First-principles data

At the DFT-PBEsol level, ordered PtSn0.5Si0.5 [P2_1/m] shows a formation enthalpy of -0.61 eV/atom.

At the DFT (r2SCAN) level, Tl3Sc5O12(001) [Pm] shows a specific surface energy of 1.29 J m⁻².